First-principles data

crystal; symmetry; functional; result
Ag2AuZn6; C2/c, #15; r²SCAN; "Au-site Vzz -10.7 ×10²¹ V/m²; gold electric field gradient (EFG) asymmetry parameter 0.46; Au NQCC (absolute value) 142 MHz; maximum gold nuclear quadrupole resonance (NQR) frequency 73.2 MHz"
Fe4Pd5Pt2; C2/m, #12; r²SCAN; "Pt-site Vzz -4.51 ×10²¹ V/m²; platinum electric field gradient (EFG) asymmetry parameter 0.19"
Ag2AuGa2; C2/c, #15; r²SCAN; "Au-site Vzz 13.4 ×10²¹ V/m²; gold electric field gradient (EFG) asymmetry parameter 0.52; Au NQCC (absolute value) 178 MHz; maximum gold nuclear quadrupole resonance (NQR) frequency 92.7 MHz"
La3AuSnSe7; P63, #173; r²SCAN+rVV10; "Au-site Vzz 36.1 ×10²¹ V/m²; gold electric field gradient (EFG) asymmetry parameter 0.00"
Sr8AgZn2; Cm, #8; r²SCAN; "Ag-site Vzz -4.64 ×10²¹ V/m²; silver electric field gradient (EFG) asymmetry parameter 0.84; Zn-site Vzz -1.91 ×10²¹ V/m²; zinc electric field gradient (EFG) asymmetry parameter 0.15; Zn NQCC (absolute value) 5.64 MHz; maximum zinc nuclear quadrupole resonance (NQR) frequency 1.68 MHz"
C7H6AuCl3N2; Cc, #9; r²SCAN+rVV10; "Au-site Vzz 7.60 ×10²¹ V/m²; gold electric field gradient (EFG) asymmetry parameter 0.46; Au NQCC (absolute value) 101 MHz; maximum gold nuclear quadrupole resonance (NQR) frequency 52.0 MHz"
Sc3AuN; R-3c, #167; r²SCAN; "Au-site Vzz -13.3 ×10²¹ V/m²; gold electric field gradient (EFG) asymmetry parameter 0.00"
Y3IrAg2In3; P-62m, #189; r²SCAN; "Ir-site Vzz 14.1 ×10²¹ V/m²; iridium electric field gradient (EFG) asymmetry parameter 0.00; Ir NQCC (absolute value) 279 MHz; maximum iridium nuclear quadrupole resonance (NQR) frequency 140 MHz"